Q: What does r2SCAN on HSE06 geometries give for S on O's site next to Ti on Hf's site in monoclinic HfO2 [P21/c] (charge -1, spin 1/2, on the O site with 3 Hf at a mean 2.08 Å, about C1 symmetry, nucleus: O with 3 Hf at 2.04 to 2.12 Å, 2.97 Å from the atom with the most spin) (remark: in a test radical the isotropic part was over 25% off the all-electron value)?
A: The isotropic hyperfine interaction with the oxygen-17 nucleus is -8.96 MHz and the anisotropic part b of the ¹⁷O hyperfine interaction (A∥ = a_iso + 2b) is -1.72 MHz.